{"formula": "Cl adsorbed on clean Pt(110), coverage 13.8 nm⁻²", "case": "removal of one surface atom as PtCl3(g), periodic surface cell, 0.87 nm² in area", "xc": "RPBE//r²SCAN+rVV10", "remark": "not checked against measurements; a rebuilt layer, which a real surface needn't reach; an upper bound", "energy cost of removal at the easiest site found, with any ligands abstracted from the surface [eV]": 1.26}
{"formula": "initially clean Si(100)-p(2×2) with buckled dimers after adsorption of 6.8 HF molecules per nm²", "case": "removal of one surface atom as SiF4(g), periodic surface cell, 1.18 nm² in area", "xc": "rev-vdW-DF2//r²SCAN+rVV10", "remark": "not checked against measurements; a rebuilt layer, which a real surface needn't reach; an upper bound", "energy cost of removal at the easiest site found, with any ligands abstracted from the surface [eV]": 2.57}